Relaxed structures from a DFT study of these cases:
- WF6 adsorbed on a full inhibitor layer of butanethiol (bound by BuSH → C4H9S* + ½ H2; 6.1 per nm²) on bare W(110)
- the reaction [C4H9S]* + WF6 → F* + [C4H9S]WF5* at a full inhibitor layer of butanethiol (bound by BuSH → C4H9S* + ½ H2; 6.1 per nm²) on bare W(110)
- the reaction WF6 → WF5* + F* at a full inhibitor layer of butanethiol (bound by BuSH → C4H9S* + ½ H2; 6.1 per nm²) on bare W(110)
- WF6 adsorbed on a full inhibitor layer of butanethiol (bound by BuSH → C4H9S* + ½ H2; 6.1 per nm²), less one molecule per cell, on bare W(110)
- the reaction [C4H9S]* + WF6 → F* + [C4H9S]WF5* at a full inhibitor layer of butanethiol (bound by BuSH → C4H9S* + ½ H2; 6.1 per nm²), less one molecule per cell, on bare W(110)
- the reaction WF6 → WF5* + F* at a full inhibitor layer of butanethiol (bound by BuSH → C4H9S* + ½ H2; 6.1 per nm²), less one molecule per cell, on bare W(110)

They can include metastable forms and reference structures, such as a clean host or a free molecule. Learned potentials proposed many of the starting structures, and made any amorphous part.

A slab (C36F6H81S9W85, net moment 1.2 μB), relaxed in r2SCAN+rVV10 with the first 42 atoms held:
217
Lattice="12.9382 0 0 -5.9863 11.47 0 0 0 32.5" pbc="T T F"
W 3.862 0.273 6
W 11.586 0.819 6
W 6.373 1.365 6
W 1.159 1.912 6
W 8.883 2.458 6
W 3.669 3.004 6
W -1.545 3.55 6
W 6.179 4.096 6
W 0.965 4.643 6
W 8.69 5.189 6
W 3.476 5.735 6
W -1.738 6.281 6
W 5.986 6.827 6
W 0.772 7.374 6
W 8.497 7.92 6
W 3.283 8.466 6
W -1.931 9.012 6
W 5.793 9.558 6
W 0.579 10.104 6
W -4.635 10.651 6
W 3.09 11.197 6
W 0 0 8.235
W 7.724 0.546 8.235
W 2.51 1.092 8.235
W 10.235 1.639 8.235
W 5.021 2.185 8.235
W -0.193 2.731 8.235
W 7.531 3.277 8.235
W 2.317 3.823 8.235
W 10.042 4.37 8.235
W 4.828 4.916 8.235
W -0.386 5.462 8.235
W 7.338 6.008 8.235
W 2.124 6.554 8.235
W -3.09 7.101 8.235
W 4.635 7.647 8.235
W -0.579 8.193 8.235
W 7.145 8.739 8.235
W 1.931 9.285 8.235
W -3.283 9.832 8.235
W 4.441 10.378 8.235
W -0.772 10.924 8.235
W 3.859 0.27 10.442
W 6.38 1.347 10.441
W 8.867 2.451 10.437
W 3.683 2.986 10.439
W 6.171 4.098 10.442
W 8.686 5.182 10.431
W -1.763 6.283 10.431
W 8.475 7.918 10.44
W -1.927 9.009 10.439
W -4.631 10.639 10.439
W 11.588 0.822 10.528
W 1.153 1.921 10.523
W -1.537 3.55 10.524
W 0.96 4.638 10.491
W 3.466 5.719 10.49
W 5.974 6.83 10.472
W 0.78 7.36 10.505
W 3.281 8.468 10.51
W 5.788 9.584 10.505
W 0.592 10.103 10.472
W 3.107 11.19 10.515
W 7.721 0.521 12.639
W 2.539 1.066 12.622
W 5.036 2.152 12.614
W 7.513 3.266 12.599
W 9.999 4.391 12.614
W 4.87 4.898 12.629
W 7.348 5.991 12.63
W -3.133 7.096 12.62
W 4.687 7.597 12.63
W -0.647 8.243 12.581
W 7.151 8.732 12.649
W -3.296 9.817 12.595
W -0.778 10.919 12.648
W 10.127 1.644 12.714
W 2.456 3.727 12.724
W -0.559 5.547 12.724
W 2.103 6.523 12.666
W 1.897 9.264 12.731
W 6.989 11.382 12.719
W -0.138 2.838 12.753
W 4.412 10.334 12.807
S 11.855 1.288 14.338
S 1.019 4.753 14.339
F 2.001 7.86 14.327
S 9.02 3.094 14.504
S 4.217 3.404 14.532
S -1.623 7.004 14.53
S 6.51 7.251 14.507
S -4.158 11.058 14.504
S 0.721 10.864 14.569
F 4.065 9.937 15.011
H 6.418 1.563 15.581
H 8.555 7.786 15.634
H 9.11 5.185 15.7
H -1.768 9.085 15.701
H 3.599 0.571 15.8
H 6.092 4.179 15.801
H -0.122 8.431 15.81
C 6.911 0.657 15.944
H 2.114 1.532 15.915
C 9.545 4.206 15.919
H 10.634 4.294 15.855
H 4.772 5.362 15.877
H 2.574 5.578 15.917
H 1.101 6.535 15.894
C -1.179 8.187 15.913
C 2.521 0.518 15.973
H 7.984 0.837 16.012
C 5.018 4.303 15.969
C 1.486 5.518 15.964
C 7.515 7.906 15.953
H 7.278 8.966 16.026
C 11.548 0.864 16.093
H 10.463 0.817 16.158
F 4.087 7.483 16.227
H 5.951 11.322 16.182
F 1.834 8.886 16.687
H 0.28 1.841 17.037
H -1.188 2.799 17.014
W 3.689 9.168 16.969
C -0.807 1.782 17.137
H 5.261 0.087 17.196
C 6.355 0.128 17.25
H 7.981 3.587 17.248
C 9.077 3.619 17.233
H -0.086 4.759 17.227
C 1.007 4.827 17.217
H 7.552 6.136 17.174
C 7.181 7.166 17.233
F 5.535 9.571 17.247
H 4.795 2.643 17.313
H 9.404 2.576 17.309
C 4.55 3.711 17.283
H 1.385 3.801 17.272
H 3.459 3.771 17.348
H 6.098 7.098 17.34
H -2.569 7.32 17.297
C -1.504 7.575 17.261
H -3.392 10.271 17.257
H -4.918 11.122 17.303
C -3.833 11.275 17.259
H -0.964 6.631 17.38
H 0.708 10.572 17.387
F 3.256 10.953 17.434
H 2.6 5.716 18.347
H 1.16 6.684 18.285
H -1.652 9.47 18.274
H 7.886 1.038 18.436
H 6.398 1.957 18.418
H -2.253 4.434 18.405
H 6.257 4.395 18.402
C 9.59 4.397 18.441
H 9.26 5.438 18.378
H 4.9 5.496 18.425
C 1.509 5.652 18.402
H -4.105 7.933 18.403
C -1.139 8.512 18.411
H -0.07 8.735 18.357
C 2.609 0.571 18.497
H 3.691 0.728 18.452
C 6.799 0.941 18.465
C 11.759 1.249 18.524
H 2.167 1.574 18.482
C 5.165 4.435 18.478
C 7.744 7.865 18.469
H 7.377 8.895 18.476
H 12.123 0.22 18.616
H 10.669 1.176 18.588
S 3.499 8.338 19.111
H -0.986 3.137 19.563
C -0.641 2.107 19.655
H 0.449 2.124 19.655
H 5.428 9.67 19.677
C 6.395 0.272 19.774
H 9.466 2.74 19.83
H 8.041 3.772 19.828
C 9.132 3.778 19.754
C 4.717 3.863 19.815
C 1.1 5.125 19.766
H 7.751 6.161 19.825
H 6.254 7.086 19.827
C 7.341 7.171 19.764
C -1.472 7.938 19.781
H -3.266 10.34 19.839
H 0.851 10.744 19.839
C -3.74 11.324 19.791
H 5.31 0.157 19.854
H 4.979 2.806 19.908
H 3.635 3.947 19.93
H 1.475 4.115 19.935
H 0.014 5.088 19.87
H -2.538 7.712 19.878
H -4.82 11.172 19.867
H -0.921 7.013 19.96
H 3.561 11.224 20.131
C 4.556 9.321 20.233
H 6.735 0.846 20.639
H 11.972 1.738 20.628
H 9.524 4.322 20.616
H 5.18 4.398 20.647
H 1.493 5.77 20.555
H 7.69 7.725 20.639
H -1.205 8.639 20.575
H 2.566 0.424 20.667
C 3.81 10.472 20.888
H 4.902 8.617 20.995
H 2.857 10.11 21.288
H 5.621 11.365 21.634
H 9.786 1.627 21.864
C 4.628 11.098 22.013
C 9.938 0.85 22.617
H 4.798 10.345 22.791
H 8.957 0.591 23.022
H 10.531 1.281 23.426

A slab (C32FH72S8W84), relaxed in r2SCAN+rVV10 with the first 42 atoms held:
197
Lattice="12.9382 0 0 -5.9863 11.47 0 0 0 32.5" pbc="T T F"
W 3.862 0.273 6
W 11.586 0.819 6
W 6.373 1.365 6
W 1.159 1.912 6
W 8.883 2.458 6
W 3.669 3.004 6
W -1.545 3.55 6
W 6.179 4.096 6
W 0.965 4.643 6
W 8.69 5.189 6
W 3.476 5.735 6
W -1.738 6.281 6
W 5.986 6.827 6
W 0.772 7.374 6
W 8.497 7.92 6
W 3.283 8.466 6
W -1.931 9.012 6
W 5.793 9.558 6
W 0.579 10.104 6
W -4.635 10.651 6
W 3.09 11.197 6
W 0 0 8.235
W 7.724 0.546 8.235
W 2.51 1.092 8.235
W 10.235 1.639 8.235
W 5.021 2.185 8.235
W -0.193 2.731 8.235
W 7.531 3.277 8.235
W 2.317 3.823 8.235
W 10.042 4.37 8.235
W 4.828 4.916 8.235
W -0.386 5.462 8.235
W 7.338 6.008 8.235
W 2.124 6.554 8.235
W -3.09 7.101 8.235
W 4.635 7.647 8.235
W -0.579 8.193 8.235
W 7.145 8.739 8.235
W 1.931 9.285 8.235
W -3.283 9.832 8.235
W 4.441 10.378 8.235
W -0.772 10.924 8.235
W 3.86 0.27 10.447
W 6.384 1.345 10.447
W 8.871 2.455 10.442
W 3.688 2.982 10.438
W 6.175 4.097 10.447
W 8.686 5.184 10.441
W -1.768 6.286 10.435
W 8.472 7.921 10.447
W -1.927 9.009 10.444
W -4.628 10.641 10.439
W 11.601 0.84 10.503
W 1.155 1.923 10.527
W -1.538 3.551 10.533
W 0.96 4.636 10.498
W 3.469 5.718 10.495
W 5.974 6.822 10.469
W 0.78 7.361 10.516
W 3.269 8.447 10.481
W 5.788 9.573 10.489
W 0.591 10.097 10.479
W 3.099 11.188 10.497
W 7.736 0.505 12.632
W 2.536 1.061 12.63
W 5.048 2.145 12.615
W 7.514 3.264 12.612
W 9.992 4.382 12.627
W 4.87 4.905 12.632
W -3.151 7.104 12.628
W -0.646 8.25 12.586
W 7.125 8.738 12.639
W -3.303 9.819 12.61
W 4.411 10.34 12.618
W 10.158 1.643 12.726
W 2.475 3.714 12.719
W -0.584 5.558 12.728
W 7.34 6.003 12.653
W 2.097 6.529 12.687
W 4.65 7.61 12.658
W -0.774 10.915 12.655
W 6.977 11.414 12.714
W -0.137 2.84 12.773
W 1.942 9.236 12.797
S 1.002 4.713 14.293
S 11.833 1.229 14.398
F 1.919 7.789 14.423
S 9.006 3.043 14.52
S 4.231 3.404 14.533
S -1.617 6.992 14.52
S 6.325 7.25 14.489
S 0.776 10.711 14.531
S -4.15 11.042 14.532
H 3.68 0.574 15.747
H 9.192 5.142 15.719
H 8.179 8.164 15.731
H 6.657 1.316 15.76
H 6.078 4.282 15.795
H -1.594 9.047 15.76
H 8.242 0.539 15.939
C 9.56 4.136 15.944
H 10.654 4.15 15.913
H -0.037 8.213 15.899
C 7.164 0.369 15.97
C 2.615 0.476 15.982
H 2.17 1.476 15.993
C 5.002 4.284 15.998
C 1.409 5.333 15.986
H 4.655 5.32 15.975
H 2.498 5.413 15.981
H 0.997 6.341 16.006
C -1.12 8.081 15.957
C 7.109 8.121 15.957
H 6.709 9.138 15.959
H 5.786 10.994 16.037
H 10.302 0.521 16.064
C 11.394 0.549 16.071
H 1.312 3.472 17.064
H -0.184 4.393 17.079
C 0.906 4.487 17.131
H 0.08 1.367 17.225
H 7.921 3.587 17.213
C 9.017 3.582 17.246
H 7.197 6.359 17.177
C 6.808 7.383 17.245
H -3.136 10.202 17.209
H -0.352 11.05 17.25
C 11.926 1.3 17.269
H 11.549 2.327 17.274
H 5.03 2.547 17.254
H 9.304 2.528 17.345
C 4.637 3.57 17.283
H -1.202 6.418 17.316
H -2.67 7.367 17.252
C -1.576 7.447 17.256
H 1.177 10.196 17.346
H -4.707 10.955 17.341
C -3.635 11.177 17.261
C 0.735 11.197 17.269
H 3.547 3.468 17.352
H 5.722 7.294 17.369
H 8.485 8.183 18.335
H 3.873 0.683 18.434
H 6.699 1.557 18.408
H 6.242 4.403 18.448
H 9.21 5.404 18.381
H -1.476 9.255 18.42
C 2.803 0.459 18.509
C 7.113 0.546 18.495
H 10.404 0.482 18.546
C 11.496 0.577 18.546
H 8.201 0.673 18.504
H 2.299 1.433 18.539
C 5.155 4.294 18.522
C 9.504 4.352 18.469
H 10.601 4.352 18.478
C 1.316 5.136 18.453
H 2.407 5.241 18.472
H 4.759 5.316 18.532
H 0.917 6.156 18.485
C 7.401 8.081 18.466
C -1.117 8.223 18.486
H -0.023 8.293 18.479
H 7.013 9.104 18.514
H 5.896 11.022 18.518
H 1.257 3.348 19.675
H -0.237 4.277 19.696
C 0.852 4.362 19.675
C 11.95 1.264 19.824
H 5.192 2.57 19.842
C 4.788 3.585 19.818
H 7.887 3.809 19.816
C 8.979 3.77 19.775
H 7.496 6.338 19.757
C 7.099 7.357 19.771
H -2.68 7.531 19.824
C -1.589 7.588 19.787
H -2.927 10.21 19.812
C -3.466 11.16 19.794
H -0.412 11.266 19.833
C 0.676 11.377 19.801
H 0.099 1.34 19.864
H 11.547 2.276 19.89
H 9.267 2.72 19.879
H 3.703 3.507 19.926
H -1.206 6.568 19.884
H 6.021 7.286 19.938
H 1.109 10.38 19.917
H -4.531 10.929 19.885
H 9.365 4.311 20.642
H 1.167 4.849 20.6
H 7.537 7.874 20.627
H 2.817 0.259 20.677
H 6.962 0.505 20.665
H 11.62 0.715 20.708
H 5.173 4.119 20.689
H -1.253 8.156 20.657

A molecule (C4F5H9SW), relaxed in r2SCAN+rVV10:
20
C4F5H9SW
C -0.967 2.741 -0.162
C -0.611 1.261 -0.139
C 0.029 0.807 -1.444
C 0.331 -0.684 -1.506
S 1.622 -1.177 -0.313
H -0.08 3.355 -0.327
H -1.677 2.963 -0.962
H -1.418 3.054 0.78
H -1.506 0.662 0.052
H 0.074 1.061 0.69
H -0.648 1.024 -2.28
H 0.943 1.378 -1.632
H 0.738 -0.963 -2.479
H -0.555 -1.284 -1.305
W 0.761 -2.223 1.577
F -0.885 -2.027 0.746
F 2.505 -2.3 2.158
F -0.185 -3.008 2.985
F 0.567 -0.673 2.582
F 0.963 -3.966 0.979

A slab (C32F6H72S8W85), relaxed in r2SCAN+rVV10 with the first 42 atoms held:
203
Lattice="12.9382 0 0 -5.9863 11.47 0 0 0 30" pbc="T T F"
W 3.862 0.273 6
W 11.586 0.819 6
W 6.373 1.365 6
W 1.159 1.912 6
W 8.883 2.458 6
W 3.669 3.004 6
W -1.545 3.55 6
W 6.179 4.096 6
W 0.965 4.643 6
W 8.69 5.189 6
W 3.476 5.735 6
W -1.738 6.281 6
W 5.986 6.827 6
W 0.772 7.374 6
W 8.497 7.92 6
W 3.283 8.466 6
W -1.931 9.012 6
W 5.793 9.558 6
W 0.579 10.104 6
W -4.635 10.651 6
W 3.09 11.197 6
W 0 0 8.235
W 7.724 0.546 8.235
W 2.51 1.092 8.235
W 10.235 1.639 8.235
W 5.021 2.185 8.235
W -0.193 2.731 8.235
W 7.531 3.277 8.235
W 2.317 3.823 8.235
W 10.042 4.37 8.235
W 4.828 4.916 8.235
W -0.386 5.462 8.235
W 7.338 6.008 8.235
W 2.124 6.554 8.235
W -3.09 7.101 8.235
W 4.635 7.647 8.235
W -0.579 8.193 8.235
W 7.145 8.739 8.235
W 1.931 9.285 8.235
W -3.283 9.832 8.235
W 4.441 10.378 8.235
W -0.772 10.924 8.235
W 8.687 5.179 10.436
W -1.753 6.301 10.434
W 8.478 7.914 10.444
W 3.879 0.284 10.473
W 11.579 0.815 10.464
W 6.38 1.357 10.517
W 1.16 1.912 10.491
W 8.869 2.452 10.491
W 3.681 3.001 10.458
W -1.544 3.555 10.472
W 6.177 4.081 10.487
W 0.956 4.648 10.483
W 3.471 5.712 10.471
W 5.979 6.814 10.464
W 0.763 7.366 10.486
W 3.274 8.451 10.453
W -1.929 9.025 10.465
W 5.802 9.568 10.48
W 0.585 10.127 10.463
W -4.624 10.653 10.453
W 3.098 11.204 10.489
W 2.514 1.115 12.621
W -0.211 2.712 12.594
W 10.059 4.405 12.575
W 4.813 4.927 12.629
W -3.119 7.092 12.633
W -0.58 8.232 12.579
W 7.151 8.715 12.614
W -3.32 9.818 12.579
W 4.4 10.276 12.618
W 7.771 0.39 12.733
W 4.929 2.159 12.74
W 7.571 3.32 12.718
W 7.351 5.976 12.658
W 2.142 6.586 12.657
W 4.654 7.612 12.661
W 1.94 9.247 12.698
W -0.747 10.973 12.748
W 10.273 1.658 12.752
W 2.318 3.828 12.759
W -0.45 5.479 12.752
W 6.947 11.434 12.777
S 11.178 0.154 14.424
F 6.501 2.424 14.414
S 0.588 4.132 14.448
S 9.289 3.231 14.511
S -1.605 7.013 14.5
S 6.332 7.248 14.47
S -4.242 11.184 14.464
S 4.048 3.648 14.553
S 1.759 7.826 14.715
F 8.178 0.456 14.806
F -1.141 10.595 14.787
W 6.231 0.517 15.247
H 8.117 8.317 15.711
H 9.151 5.206 15.812
H 3.757 8.672 15.829
H -2.143 8.913 15.817
H 2.572 1.465 15.894
H -2.172 4.49 15.944
H 5.036 5.396 15.921
H 3.604 6.914 15.948
C 7.056 8.176 15.935
H 6.557 9.149 15.94
H 5.89 3.846 16.011
C 9.696 4.278 16.008
C 3.06 7.857 16.04
C -1.483 8.072 16.03
C 1.839 0.676 16.056
H 0.847 1.117 16.141
C 4.912 4.324 16.081
H -0.455 8.431 16.064
F 4.704 1.178 16.155
C 0.883 4.8 16.165
H 1.939 5.073 16.164
H 0.289 5.714 16.179
C 11.332 0.32 16.262
F 0.656 10.499 16.331
H 11.68 1.348 16.408
H 6.148 11.105 16.548
F 7.053 1.61 16.61
H 9.284 0.767 16.708
H 3.667 10.537 16.757
C 10.049 0.054 17.014
H -2.739 10.965 17.137
H -0.506 3.5 17.17
H 7.317 6.428 17.152
C 6.812 7.4 17.213
H -4.391 10.354 17.22
C -3.786 11.267 17.233
H 1.173 2.982 17.27
H 3.776 2.997 17.338
H 8.234 3.335 17.258
C 9.288 3.614 17.306
C 0.524 3.86 17.293
H -2.95 7.103 17.266
H 5.743 7.186 17.305
C -1.882 7.347 17.293
H 9.841 2.679 17.429
C 4.226 3.993 17.39
H -1.355 6.392 17.371
C 2.377 7.977 17.394
H 1.582 7.222 17.457
H 1.876 8.947 17.464
H 3.421 4.71 17.585
H 5.971 3.239 18.369
H 9.007 5.449 18.39
H 8.356 8.342 18.382
H -2.079 9.169 18.408
C 10.257 0.153 18.523
H 2.509 1.494 18.515
C 5.225 4.024 18.546
C 9.534 4.499 18.524
H 5.765 4.979 18.538
H 3.86 6.835 18.456
C -1.567 8.208 18.515
C 7.279 8.153 18.456
H -0.496 8.44 18.516
H 6.801 9.14 18.475
C 1.982 0.533 18.552
C 0.656 4.56 18.646
H -2.342 4.753 18.592
H 0.032 5.459 18.647
C 3.323 7.785 18.574
H 4.09 8.57 18.563
H 0.916 0.771 18.651
H 10.771 1.093 18.763
H 1.685 4.91 18.771
H 4.937 10.821 18.864
H 8.284 0.926 18.958
H 2.4 10.647 18.994
C 8.923 0.091 19.255
H -0.74 3.277 19.703
H -2.454 11.053 19.73
H 8.009 3.618 19.786
C 0.275 3.667 19.819
C 9.077 3.845 19.82
H 7.45 6.43 19.77
C 6.971 7.412 19.751
C -1.96 7.563 19.838
H -4.019 10.243 19.825
C -3.533 11.22 19.77
H 0.951 2.814 19.899
H 4.044 2.856 19.941
C 4.555 3.823 19.898
H -3.028 7.33 19.867
H 5.895 7.254 19.865
C 2.593 7.786 19.912
H 9.604 2.905 19.996
H -1.418 6.629 20.004
H 1.863 6.974 19.954
H 3.811 4.603 20.094
H 2.052 8.721 20.067
H 9.051 0.116 20.34
H 7.322 7.97 20.621
H 2.232 0.286 20.695
H 5.283 3.85 20.712
H 9.258 4.495 20.679
H 3.284 7.658 20.748
H -1.742 8.227 20.677
H 0.316 4.215 20.762

A slab (C32F6H72S8W85), relaxed in r2SCAN+rVV10 with the first 42 atoms held:
203
Lattice="12.9382 0 0 -5.9863 11.47 0 0 0 30" pbc="T T F"
W 3.862 0.273 6
W 11.586 0.819 6
W 6.373 1.365 6
W 1.159 1.912 6
W 8.883 2.458 6
W 3.669 3.004 6
W -1.545 3.55 6
W 6.179 4.096 6
W 0.965 4.643 6
W 8.69 5.189 6
W 3.476 5.735 6
W -1.738 6.281 6
W 5.986 6.827 6
W 0.772 7.374 6
W 8.497 7.92 6
W 3.283 8.466 6
W -1.931 9.012 6
W 5.793 9.558 6
W 0.579 10.104 6
W -4.635 10.651 6
W 3.09 11.197 6
W 0 0 8.235
W 7.724 0.546 8.235
W 2.51 1.092 8.235
W 10.235 1.639 8.235
W 5.021 2.185 8.235
W -0.193 2.731 8.235
W 7.531 3.277 8.235
W 2.317 3.823 8.235
W 10.042 4.37 8.235
W 4.828 4.916 8.235
W -0.386 5.462 8.235
W 7.338 6.008 8.235
W 2.124 6.554 8.235
W -3.09 7.101 8.235
W 4.635 7.647 8.235
W -0.579 8.193 8.235
W 7.145 8.739 8.235
W 1.931 9.285 8.235
W -3.283 9.832 8.235
W 4.441 10.378 8.235
W -0.772 10.924 8.235
W 8.483 7.914 10.447
W 3.283 8.458 10.444
W 3.876 0.277 10.458
W 11.583 0.824 10.46
W 6.365 1.374 10.504
W 1.158 1.9 10.48
W 8.867 2.452 10.494
W 3.668 3.018 10.473
W -1.542 3.559 10.464
W 6.18 4.091 10.472
W 0.948 4.641 10.479
W 8.687 5.168 10.46
W 3.472 5.723 10.465
W -1.748 6.298 10.469
W 5.984 6.819 10.465
W 0.761 7.365 10.489
W -1.927 9.01 10.483
W 5.802 9.572 10.48
W 0.587 10.115 10.476
W -4.622 10.648 10.456
W 3.09 11.204 10.457
W 2.557 1.128 12.612
W 10.284 1.646 12.603
W 4.807 4.946 12.64
W 7.321 6.003 12.646
W 2.133 6.568 12.631
W -3.113 7.094 12.648
W 7.157 8.723 12.623
W 1.98 9.278 12.615
W -3.319 9.816 12.594
W 4.422 10.324 12.621
W 5.027 2.121 12.67
W -0.187 2.746 12.653
W 2.353 3.818 12.723
W 10.027 4.379 12.663
W -0.405 5.413 12.706
W 4.65 7.657 12.661
W -0.556 8.169 12.706
W -0.761 10.94 12.709
W 7.766 0.454 12.764
W 7.567 3.288 12.759
W -5.973 11.455 12.768
S 11.188 0.264 14.436
F 6.09 2.752 14.439
S 6.319 7.277 14.484
S 1.41 7.932 14.538
S -4.23 11.27 14.481
S 0.314 4.085 14.623
S -1.742 7.015 14.612
S 9.041 3.513 14.721
S 3.742 4.161 14.703
F -1.088 10.722 14.739
F 8.212 0.313 14.815
W 6.241 0.761 15.124
H 7.087 9.24 15.727
H 2.471 1.671 15.817
H 8.948 5.68 15.8
H 2.383 5.785 15.842
H 4.095 6.254 15.791
H 3.396 8.25 15.817
H 2.401 9.727 15.819
H 7.389 4.825 15.87
H -2.736 8.79 15.899
H -0.973 8.909 15.928
C 1.792 0.846 16.03
F 4.665 1.352 16.011
C 8.465 4.724 16.022
C 3.403 5.436 15.994
H 8.1 7.809 15.999
C -1.81 8.222 16.031
C 7.071 8.174 15.961
C 2.39 8.649 15.963
H 0.772 1.231 16.115
H -1.16 2.819 16.092
C -0.737 3.822 16.14
H -1.539 4.556 16.057
H 4.945 10.141 16.201
C 5.215 11.197 16.225
F 7.143 1.871 16.382
F 0.552 10.852 16.41
H 6.261 11.288 16.53
H 9.243 0.268 16.938
H 10.358 1.6 16.892
H 4.945 3.241 16.994
C 10.286 0.533 17.124
H 5.255 8.173 17.111
H -2.734 11.152 17.059
C 2.237 0.048 17.233
H 5.751 4.761 17.238
C 6.298 7.858 17.224
H 0.633 5.028 17.251
C -1.759 7.469 17.342
C 1.776 8.276 17.295
H 0.732 8.59 17.306
H 0.95 3.31 17.35
C 0.145 4.051 17.35
C 8.789 4.21 17.418
C 3.612 4.874 17.395
H -2.557 6.721 17.381
H 6.27 6.774 17.366
H -0.817 6.912 17.406
H 1.795 7.19 17.438
H -4.394 10.641 17.368
H 9.866 4.046 17.509
H 8.311 3.238 17.556
C 4.928 4.142 17.606
H 2.792 4.199 17.65
H 3.541 5.719 18.098
H 2.823 1.803 18.307
H 2.404 10.049 18.303
H 8.767 6.156 18.363
H 3.577 8.743 18.367
H -2.815 8.979 18.446
C 2.508 8.969 18.438
H 6.818 9.608 18.368
C 2.211 0.913 18.489
C 8.332 5.164 18.522
H 7.252 5.296 18.454
H 7.975 8.298 18.496
C -1.878 8.42 18.53
C 6.902 8.519 18.46
H -1.083 9.172 18.466
C 10.646 0.302 18.591
H 1.186 1.269 18.662
C -0.587 4.003 18.685
H -1.366 4.772 18.695
H 11.673 0.644 18.77
H -1.1 3.041 18.795
H 4.658 10.698 18.805
C 5.155 3.766 19.062
H 6.053 3.157 19.175
H 8.657 0.696 19.357
H 9.72 2.095 19.365
H 4.313 3.182 19.447
C 9.687 1.018 19.531
H -2.231 11.334 19.583
C 2.719 0.182 19.723
H 5.256 4.649 19.702
H 0.874 5.188 19.758
C 6.245 8.057 19.754
H 5.176 8.282 19.761
C 1.99 8.565 19.81
H 1.133 3.451 19.891
C 0.364 4.226 19.855
C 8.676 4.672 19.922
H 6.355 6.978 19.882
C -1.823 7.702 19.87
H 0.931 8.813 19.914
H -3.866 10.76 19.927
H 9.753 4.534 20.047
H -2.657 7.004 19.977
H -0.899 7.127 19.972
H 2.098 7.489 19.972
H 8.195 3.713 20.126
H 2.68 0.821 20.608
H 9.933 0.829 20.578
H 6.692 8.545 20.623
H 2.531 9.078 20.608
H 8.341 5.38 20.683
H -1.871 8.407 20.703
H -0.165 4.222 20.809
